Computed values

tetragonal B$_3$N$_2$P (space group I$\bar{4}$m2, No. 119), (100)-oriented surface, thickness t = 8.3 Å
functional: DFT-HSE06
E$_{vac}$ − E$_{CBM}$: 4.09 eV

tetragonal HfFe$_4$Ge$_6$ (space group I$\bar{4}$2m, No. 121), (001)-oriented surface, thickness t = 13.0 Å
functional: DFT-HSE06
E$_{vac}$ − E$_{CBM}$: 4.68 eV

tetragonal K$_2$MnCl$_4$Br$_2$ (space group I4/mmm, No. 139), (101)-oriented surface, thickness t = 11.3 Å
functional: DFT-PBEsol
E$_{vac}$ − E$_{CBM}$: 5.34 eV

rutile stannic oxide, (101)-oriented surface, thickness t = 8.0 Å
functional: DFT-HSE06
E$_{vac}$ − E$_{CBM}$: 6.01 eV
experimental value: SnO2 (P42/mnm): electron affinity = 4.5 eV

orthorhombic RbUAuTe$_3$ (space group Cmcm, No. 63), (110)-oriented surface, thickness t = 8.3 Å
functional: DFT-r2SCAN
E$_{vac}$ − E$_{CBM}$: 3.91 eV

orthorhombic Cu$_2$HgSiS$_2$Se$_2$ (space group Fmm2, No. 42), (110)-oriented surface, thickness t = 13.9 Å
functional: DFT-PBEsol
E$_{vac}$ − E$_{CBM}$: 5.36 eV

SrS2 (space group C2/c), (010) surface, 6.7 Å film
functional: DFT-HSE06
E$_{vac}$ − E$_{CBM}$: 2.32 eV

monoclinic Cs$_2$SnHg$_2$Te$_4$ (space group C2/m, No. 12), (100)-oriented surface, thickness t = 8.1 Å
functional: DFT-PBEsol
E$_{vac}$ − E$_{CBM}$: 3.33 eV

tetragonal germanium ditelluride (space group I$\bar{4}$2d, No. 122), (110)-oriented surface, thickness t = 12.4 Å
functional: HSE12
E$_{vac}$ − E$_{CBM}$: 4.67 eV

monoclinic Ga$_6$Se$_5$S (space group Cm, No. 8), 2D slab, 1L nanosheet
functional: r2SCAN+D3(BJ)
remark: doubtful
E$_{vac}$ − E$_{CBM}$: 3.55 eV

orthorhombic lithium peroxide (space group Pnma, No. 62), (010)-oriented surface, thickness t = 9.8 Å
functional: DFT (LDA)
E$_{vac}$ − E$_{CBM}$: 3.24 eV

LiCrBr4 (space group P2/m), sheet, 1 layer
functional: rVV10
E$_{vac}$ − E$_{CBM}$: 5.42 eV

monoclinic HfSTe (space group Pm, No. 6), 2D slab, 1L nanosheet
functional: HSE06+D3(BJ)
remark: doubtful: the cells may differ in a second way, such as a distortion that only some of them made, so their differences needn't come from the stated change
E$_{vac}$ − E$_{CBM}$: 4.71 eV

Na$_2$Tl$_3$Br$_5$, (100)-cut slab, approximately 13 Å thick, indexed in the unit cell of the ordered structure
functional: DFT-r2SCAN
E$_{vac}$ − E$_{CBM}$: 2.97 eV

Cd$_4$ZnS$_5$, (010)-cut slab, t$_{film}$ ≈ 10 Å, surface ∥ parent {110}_cubic
functional: HSEsol
E$_{vac}$ − E$_{CBM}$: 3.99 eV

Sr2CeIrO6 (space group P21/c), (010) surface, 5.8 Å film
functional: HISS
remark: doubtful: this k-mesh is coarse for a metal
E$_{vac}$ − E$_{CBM}$: 2.87 eV

trigonal Th$_2$N$_2$S (space group P$\bar{3}$m1, No. 164), (11$\bar{2}$0)-oriented surface, thickness t = 12.0 Å
functional: DFT-PBEsol
E$_{vac}$ − E$_{CBM}$: 2.24 eV

orthorhombic BaAg$_2$HfSe$_4$ (space group I222, No. 23), (100)-oriented surface, thickness t = 10.0 Å
functional: sX-LDA
E$_{vac}$ − E$_{CBM}$: 5.00 eV

HfW2O8 (space group P-3m1), sheet, 1 layer
functional: DFT (LDA)
E$_{vac}$ − E$_{CBM}$: 5.25 eV

trigonal MgMn$_2$O$_8$ (space group P$\bar{3}$m1, No. 164), 2D slab, 1L nanosheet
functional: LDA+U
E$_{vac}$ − E$_{CBM}$: 6.56 eV

tetragonal La$_2$FeAlO$_6$ (space group I4/m, No. 87), (100)-oriented surface, thickness t = 5.4 Å
functional: DFT-PBEsol
remark: not the ground state
E$_{vac}$ − E$_{CBM}$: 4.05 eV

orthorhombic TiCo$_2$NiSi$_2$ (space group Pmn2$_1$, No. 31), (100)-oriented surface, thickness t = 3.6 Å
functional: DFT (LDA)
E$_{vac}$ − E$_{CBM}$: 4.04 eV

cubic potassium hexafluoronickelate (space group Fm$\bar{3}$m, No. 225), (110)-oriented surface, thickness t = 11.4 Å
functional: MS1
E$_{vac}$ − E$_{CBM}$: 5.88 eV

rhombohedral In$_3$Al$_2$PSb$_4$ (space group R3m, No. 160), (11$\bar{2}$0)-oriented surface, thickness t = 6.6 Å
functional: DFT-r2SCAN
E$_{vac}$ − E$_{CBM}$: 4.54 eV